Q: What does r2SCAN+rVV10 give for a neutral P vacancy defect (site 1 of 7) in GaIn6P7 (space group R3m) (42-atom supercell, referenced to the pure elements) (remark: doubtful: it includes the strain energy of another functional's geometry)?
A: The formation energy is 2.7 eV.

Task: estimate the r2SCAN+rVV10 result for a neutral Te vacancy defect in antifluorite rubidium telluride (supercell size: 24 atoms, chemical potential limit: Te-rich) (remark: doubtful: it includes the strain energy of another functional's geometry).
Answer: formation energy 4.1 eV